Computed values

CsCdH3 [Pm-3m] by PBEsol -> volume 15.2 Å³ per atom